Q: What does r²SCAN give for HfZr6Zn2 in P-1 (remark: metallic, and in good metals electrons carry most of the heat)?
A: The K/μ is 3.25, the longitudinal sound velocity is 4.22 km/s, the transverse speed of sound is 1.97 km/s, the average acoustic velocity is 2.22 km/s, the Θ_D is 240 K and the lower limit of lattice thermal conductivity is 0.60 W/m·K.

Q: What does r2SCAN+rVV10 give for La6YS8 (lanthanum yttrium sulfide) in Fm-3m (remark: metallic, and in good metals electrons carry most of the heat)?
A: The K/μ is 1.86, the longitudinal sound velocity is 5.13 km/s, the transverse speed of sound is 2.87 km/s, the average acoustic velocity is 3.20 km/s, the Θ_D is 320 K and the lower limit of lattice thermal conductivity is 0.68 W/m·K.

Q: What does r²SCAN give for the Hf-Nb-Zn compound Hf3NbZn8 in R3m (remark: metallic, and in good metals electrons carry most of the heat)?
A: The K/μ is 1.73, the longitudinal sound velocity is 4.76 km/s, the transverse speed of sound is 2.72 km/s, the average acoustic velocity is 3.02 km/s, the Θ_D is 359 K and the lower limit of lattice thermal conductivity is 0.90 W/m·K.

Q: What does r²SCAN give for the La-Cu-Ag-In compound La3Cu2AgIn3 in P-62m (remark: metallic, and in good metals electrons carry most of the heat)?
A: The K/μ is 2.42, the longitudinal sound velocity is 3.60 km/s, the transverse speed of sound is 1.86 km/s, the average acoustic velocity is 2.08 km/s, the Θ_D is 214 K and the lower limit of lattice thermal conductivity is 0.48 W/m·K.

Q: What does r²SCAN give for BaAgB3S6 in Cc?
A: The K/μ is 2.73, the longitudinal sound velocity is 3.55 km/s, the transverse speed of sound is 1.76 km/s, the average acoustic velocity is 1.98 km/s, the Θ_D is 208 K and the lower limit of lattice thermal conductivity is 0.49 W/m·K.

Q: What does r²SCAN give for Nb2MnFe3 in R-3m (remark: metallic, and in good metals electrons carry most of the heat)?
A: The K/μ is 1.73, the longitudinal sound velocity is 5.89 km/s, the transverse speed of sound is 3.37 km/s, the average acoustic velocity is 3.74 km/s, the Θ_D is 465 K and the lower limit of lattice thermal conductivity is 1.2 W/m·K.

Task: estimate the r²SCAN result for the Ta-Ru-Rh compound Ta5Ru4Rh in P4/mmm (remark: metallic, and in good metals electrons carry most of the heat).
Answer: K/μ 3.02, longitudinal sound velocity 5.01 km/s, transverse speed of sound 2.40 km/s, average acoustic velocity 2.70 km/s, Θ_D 321 K and lower limit of lattice thermal conductivity 0.87 W/m·K

Task: estimate the r²SCAN result for the Sc-Pd-Al compound Sc2PdAl6 in P-3m1 (remark: metallic, and in good metals electrons carry most of the heat).
Answer: K/μ 2.41, longitudinal sound velocity 6.32 km/s, transverse speed of sound 3.27 km/s, average acoustic velocity 3.66 km/s, Θ_D 419 K and lower limit of lattice thermal conductivity 1.1 W/m·K

Task: estimate the r²SCAN result for the Mg-Hf-Pd-Cu compound MgHfPdCu in F-43m (remark: metallic, and in good metals electrons carry most of the heat).
Answer: K/μ 2.72, longitudinal sound velocity 4.49 km/s, transverse speed of sound 2.23 km/s, average acoustic velocity 2.50 km/s, Θ_D 293 K and lower limit of lattice thermal conductivity 0.77 W/m·K

Task: estimate the r²SCAN result for the Sc-Ni-In compound ScNi4In8 in I4/mmm (remark: metallic, and in good metals electrons carry most of the heat).
Answer: K/μ 2.41, longitudinal sound velocity 4.28 km/s, transverse speed of sound 2.21 km/s, average acoustic velocity 2.47 km/s, Θ_D 280 K and lower limit of lattice thermal conductivity 0.70 W/m·K

Q: What does r²SCAN give for the Sc-Mg-Hf-Rh compound Sc2MgHfRh4 in R-3m (remark: metallic, and in good metals electrons carry most of the heat)?
A: The K/μ is 2.22, the longitudinal sound velocity is 5.26 km/s, the transverse speed of sound is 2.79 km/s, the average acoustic velocity is 3.12 km/s, the Θ_D is 366 K and the lower limit of lattice thermal conductivity is 0.94 W/m·K.

Task: estimate the r²SCAN result for the Ni-Zn-Al compound Ni2ZnAl2 in P4/mbm (remark: metallic, and in good metals electrons carry most of the heat).
Answer: K/μ 2.03, longitudinal sound velocity 6.26 km/s, transverse speed of sound 3.42 km/s, average acoustic velocity 3.81 km/s, Θ_D 486 K and lower limit of lattice thermal conductivity 1.3 W/m·K